{"compound": "B2 cobalt monosilicide", "method": "DFT (PBEsol)", "DOS within ~0.2 eV of EF [states/eV per atom]": 0.894, "spin polarisation of the electronic states near the Fermi level [%]": -53.35, "maximum local spin moment [Bohr magnetons]": 0.473}
{"compound": "Ti3Al5", "space_group": "Pmmm", "system": "+3% biaxial strain in the (010) plane", "method": "DFT (r2SCAN)", "DOS within ~0.2 eV of EF [states/eV per atom]": 0.598}
{"compound": "rock salt indium mononitride", "space_group": "Fm-3m", "method": "WC", "DOS within ~0.2 eV of EF [states/eV per atom]": 0.029, "Hill shear modulus [GPa]": 103.0, "Young's modulus (Voigt–Reuss–Hill average) [GPa]": 256.4, "C11 [GPa]": 279.8, "C12 [GPa]": 111.3, "C44 [GPa]": 117.8}
{"compound": "ZrVO4", "space_group": "P-3m1", "method": "PBE+D3(BJ)", "DOS within ~0.2 eV of EF [states/eV per atom]": 0.448, "spin polarisation of the electronic states near the Fermi level [%]": 100, "maximum local spin moment [Bohr magnetons]": 1.099}
{"compound": "In₂NS", "space_group": "R-3m", "method": "DFT (PBE)", "DOS within ~0.2 eV of EF [states/eV per atom]": 0.247, "average Fermi velocity [10⁵ m/s]": 9.183}
{"compound": "TaN", "space_group": "P-62m", "method": "DFT (LDA)", "DOS within ~0.2 eV of EF [states/eV per atom]": 0.102}
{"compound": "CoRu3GeSi3", "space_group": "Pm", "method": "DFT (LDA)", "DOS within ~0.2 eV of EF [states/eV per atom]": 0.605, "spin polarisation of the electronic states near the Fermi level [%]": 1.45, "maximum local spin moment [Bohr magnetons]": 0.171}
{"compound": "beta-tin Si", "space_group": "I41/amd", "system": "-2.4% uniaxial strain along [110]", "method": "DFT (PBE)", "DOS within ~0.2 eV of EF [states/eV per atom]": 0.349, "average Fermi velocity [10⁵ m/s]": 12.55, "elastic strain energy [meV/atom]": 6.717, "applied uniaxial stress (σ > 0 for tension) [GPa]": -5.958}